Calculated properties

Within r2SCAN, the 193Ir Mössbauer parameters of IrCo3 in Imm2 is found to have a Mössbauer quadrupole splitting of iridium of -0.77 mm/s, a principal component of the electric field gradient at the iridium site of -4.88 ×10²¹ V/m² and an asymmetry parameter of the electric field gradient at Ir of 0.43.
Within r2SCAN+rVV10, the 197Au Mössbauer parameters of Au2CoF8 in C2/m is found to have a Mössbauer quadrupole splitting of gold of -2.62 mm/s, a principal component of the electric field gradient at the gold site of -24.3 ×10²¹ V/m² and an asymmetry parameter of the electric field gradient at Au of 0.31.
The 193Ir Mössbauer parameters of Sn8IrLa4 in Pmm2 was studied in r2SCAN, where its Mössbauer quadrupole splitting of iridium equals 0.41 mm/s, its principal component of the electric field gradient at the iridium site equals 2.44 ×10²¹ V/m² and its asymmetry parameter of the electric field gradient at Ir equals 0.80.
Within r2SCAN, the 197Au Mössbauer parameters of InAuCu3 in Imma is found to have a Mössbauer quadrupole splitting of gold of -0.86 mm/s, a principal component of the electric field gradient at the gold site of -7.82 ×10²¹ V/m² and an asymmetry parameter of the electric field gradient at Au of 0.43.
The 197Au Mössbauer parameters of In4Au2Sr3 in C2/m was studied in r2SCAN, where its Mössbauer quadrupole splitting of gold equals 4.07 mm/s, its principal component of the electric field gradient at the gold site equals 38.3 ×10²¹ V/m² and its asymmetry parameter of the electric field gradient at Au equals 0.09.
Within r2SCAN, the 193Ir Mössbauer parameters of Zn6Cu2Ir in P-3m1 is found to have a Mössbauer quadrupole splitting of iridium of -1.54 mm/s, a principal component of the electric field gradient at the iridium site of -9.98 ×10²¹ V/m² and an asymmetry parameter of the electric field gradient at Ir of 0.00.
The 193Ir Mössbauer parameters of Pt3IrSr2Ge4 in P-4m2 was studied in r2SCAN, where its Mössbauer quadrupole splitting of iridium equals -0.80 mm/s, its principal component of the electric field gradient at the iridium site equals -5.17 ×10²¹ V/m² and its asymmetry parameter of the electric field gradient at Ir equals 0.00.
Within r2SCAN, the 193Ir Mössbauer spectrum of IrPdPt in C2/m is found to have a Mössbauer quadrupole splitting of iridium of -0.37 mm/s, a principal component of the electric field gradient at the iridium site of -2.29 ×10²¹ V/m² and an asymmetry parameter of the electric field gradient at Ir of 0.55.
The 193Ir Mössbauer parameters of PtIr2La4 in I-42d was studied in r2SCAN, where its Mössbauer quadrupole splitting of iridium equals -4.80 mm/s, its principal component of the electric field gradient at the iridium site equals -30.8 ×10²¹ V/m² and its asymmetry parameter of the electric field gradient at Ir equals 0.25.
The 197Au Mössbauer parameters of Al2AuHf2 in P4/mbm was studied in r2SCAN, where its Mössbauer quadrupole splitting of gold equals -0.30 mm/s, its principal component of the electric field gradient at the gold site equals -2.86 ×10²¹ V/m² and its asymmetry parameter of the electric field gradient at Au equals 0.00.
The 193Ir Mössbauer spectrum of IrPdP in P4/nmm was studied in r2SCAN, where its Mössbauer quadrupole splitting of iridium equals 0.93 mm/s, its principal component of the electric field gradient at the iridium site equals 6.03 ×10²¹ V/m² and its asymmetry parameter of the electric field gradient at Ir equals 0.00.
Within r2SCAN, the 193Ir Mössbauer parameters of ZnIrSc2 in P4/mmm is found to have a Mössbauer quadrupole splitting of iridium of -1.07 mm/s, a principal component of the electric field gradient at the iridium site of -6.92 ×10²¹ V/m² and an asymmetry parameter of the electric field gradient at Ir of 0.00.